r2SCAN+rVV10 gives single Mo atom on free-standing ML 1T-ZrS₂ with a top-bottom S vacancy pair at the shortest possible separation (at the site where it adsorbs) (remark: this method missed its lab check) an out-of-plane distance from the centre plane of the sheet of 1.61 Å.
r2SCAN+rVV10 predicts that one Pb atom on unsupported monolayer h-BN with a four-atom pore (one N and its three neighbours missing) (TS for passing through the sheet) has an out-of-plane distance from the centre plane of the sheet of 0.46 Å, a net atomic charge of Pb from Bader analysis of 1.29 e, a Hirshfeld magnetic moment of Pb of 0.00 Bohr magnetons, a total spin moment M_tot of 0 Bohr magnetons, a closest Pb–N distance of 2.17 Å and an E_def of the sheet of 0.76 eV.